We ran r2SCAN ΔSCF on r2SCAN+rVV10 geometries on an O atom (in ClMoO2; bonded to Mo, and to Ru of the surface) of the adsorbed product of the step MoO2Cl2 → MoO2Cl* + Cl* on Ru(0001), with a quarter layer of O in hcp hollows (2×2) (coverage 0.99 per nm²) (remark: its lab check passed, but had no case like this; the product may have lower forms) and found that its core-level O 1s binding energy (from the Fermi level, calibrated to one measured line) is 530.13 eV. When an O atom (bonded to H and C, and to Hf of the surface; donating an H bond to O) of intact adsorbed CF3COOH on hydroxylated (1̄11) face of monoclinic-phase HfO₂ bearing 2.3 terminal and 2.3 bridging OH groups per square nanometer (surface concentration Γ = 0.76 nm⁻²) is calculated with r2SCAN ΔSCF on r2SCAN+rVV10 geometries (remark: its lab check passed, but had no case like this; at best metastable, as a reacted form is lower; a bond of the surface opens), the core-level O 1s binding energy (from the vacuum level of the adsorbate-free surface, calibrated to one measured line) is 537.63 eV, the core-level O 1s binding-energy shift (relative to the substrate's own line) is 2.43 eV, the initial-state part of the O 1s shift (relative to the substrate's own line) is 1.26 eV and the final-state (screening) part of the O 1s shift (relative to the substrate's own line) is 1.17 eV. We ran RPBE ΔSCF on r2SCAN+rVV10 geometries on an O atom (bonded to H and C, and to Ir of the surface) of intact adsorbed CF3COOH on Ir(111)-(2×2)-O (θ = 1/4, fcc sites) (surface concentration Γ = 0.98 nm⁻²) (remark: its lab check passed, but had no case like this; at best metastable, as a reacted form is lower; a bond of the surface opens) and found that its core-level O 1s binding energy (from the Fermi level, calibrated to one measured line) is 531.47 eV. When an O atom (in Cl2HfO; bonded to Hf; accepting an H bond from O) of the adsorbed product of the step O-HfCl3* + O → O-HfOCl2* + Cl (earlier: HfCl4 binds at O-H and loses Cl as HCl) on α-cristobalite SiO₂(101) surface with 4.9 single silanol groups per nm² (surface concentration Γ = 0.61 nm⁻²) is calculated with HSE06 ΔSCF on r2SCAN+rVV10 geometries (remark: its lab check passed, but had no case like this; the product may have lower forms; less sure, as electrons probably drifted into a level that the hole pulls down; about the mean of a spin-split line), the core-level O 1s binding energy (from the vacuum level of the adsorbate-free surface, calibrated to one measured line) is 536.74 eV and the core-level O 1s binding-energy shift (relative to the substrate's own line) is -1.21 eV.